DFT results

- CaScHfN3 [P3_112], V_N (q = 0): r2SCAN change of the net moment by a vacancy 0.00 μB
- KSm2AsS2 [P-3m1], V_S (q = 0): r²SCAN+rVV10 (remark: 4f moments left out) change of the net moment by a vacancy 1.04 μB
- ordered Mg0.5Hg0.5Te [R3m], V_Te (q = 0): r²SCAN+rVV10 change of the net moment by a vacancy 0.00 μB
- Mo3Al2B12 [Cmmm], V_Al (q = 0): r2SCAN change of the net moment by a vacancy 0.00 μB
- Hf3TaNi4AlSn3 [P-42m], neutral Ni vacancy: r2SCAN change of the net moment by a vacancy 0.00 μB
- Sc4AlN3 [Pmmn], V_Al (q = 0): r2SCAN change of the net moment by a vacancy 0.44 μB
- Ba6V3SbO16 [R3m], v_O (q = 0): r2SCAN change of the net moment by a vacancy 0.00 μB
- ZrTiSn2O6 [R3], neutral Ti vacancy: r2SCAN (remark: unsure) change of the net moment by a vacancy 0.00 μB
- CaNd2Os3Si9 [Fmm2], V_Ca (q = 0): r2SCAN (remark: 4f moments left out) change of the net moment by a vacancy 0.00 μB
- TiW2MnFe5Al3 [I-4m2], V_Fe (q = 0): r2SCAN (remark: unsure) change of the net moment by a vacancy 0.00 μB
- HfNb2C2 [Immm], neutral C vacancy: r2SCAN change of the net moment by a vacancy 0.00 μB
- Ti11Mo5N15 [I4mm], V_N (q = 0): r2SCAN change of the net moment by a vacancy 0.00 μB
- PdMo13S26 [R3], V_S (q = 0): r²SCAN+rVV10 change of the net moment by a vacancy 0.00 μB
- olivine-type beryllium aluminate, V_O (q = 0): r2SCAN change of the net moment by a vacancy 0.00 μB
- InGeTe [R-3m], V_In (q = 0): r²SCAN+rVV10 change of the net moment by a vacancy 0.00 μB
- LiSr3AlSb2Se2 [P2_1/c], V_Se (q = 0): r2SCAN change of the net moment by a vacancy 0.00 μB